harmonic transition-state theory on optB88-vdW//rev-vdW-DF2 run on SiHN(CH₃)₂* → SiN(CH₃)₂* + H* on Mo(110) (remark: the same calculation in rev-vdW-DF2 missed its lab check on barriers) finished: log10 k_fwd (s⁻¹) at 200 °C = 12.9, log10 k_fwd (s⁻¹) at 300 °C = 12.9, log10 k_fwd (s⁻¹) at 400 °C = 12.9, lg(k_rev/s⁻¹) at 300 °C, site-normalised, unit coverages = 9.5